Calculated properties

At the PBEsol level, tetragonal Mg2SSe in P4/mmm, no. 123 (uniaxial strain ε = -1.5% along [110]) shows an average transverse strain of 0.331 %.
According to PBE+D3(BJ), trigonal Pt3S2Se8Zr2 in P-3m1, no. 164 (uniaxial strain ε = +3.6% along [11-20]) has an average transverse strain of -1.116 %.
According to PBEsol, rhombohedral Al2Ga2InN5 in R3m, no. 160 (uniaxial strain ε = +1.5% along [1-100]) has an average transverse strain of -0.375 %.
At the PBEsol level, rhombohedral Cr2CuGaSe6 in R3, no. 146 (uniaxial strain ε = +0.5% along [0001]) shows an average transverse strain of -0.082 %.
At the rev-vdW-DF2 level, trigonal CuGeSb2Te5 in P3m1, no. 156 (uniaxial strain ε = -1% along [1-100]) shows an average transverse strain of 0.419 %.
At the PBEsol level, rhombohedral FeNi3 in R-3m, no. 166 (uniaxial strain ε = -3.6% along [0001]) shows an average transverse strain of 0.892 %.
According to PBE, B6P in R-3m (+1% uniaxial strain along [0001]) has an average transverse strain of -0.124 %.
At the PBEsol level, wurtzite MgO in P63mc (-1.6% uniaxial strain along [1-100]) shows an average transverse strain of 0.691 %.
At the PBEsol level, tetragonal zirconium oxide sulfide in P4/nmm, no. 129 (uniaxial strain ε = -1% along [110]) shows an average transverse strain of 0.259 %.
At the PBEsol level, trigonal Cd3MgSe3Te in P3m1, no. 156 (uniaxial strain ε = +1.5% along [11-20]) shows an average transverse strain of -0.548 %.
According to r2SCAN, tetragonal Cr2HfMo4Nb in P4/mmm, no. 123 (uniaxial strain ε = -1% along [001]) has an average transverse strain of 0.262 %.
According to PBE+D3(BJ), trigonal In4SSe2Te in P3m1, no. 156 (uniaxial strain ε = -3.6% along [1-100]) has an average transverse strain of 0.999 %.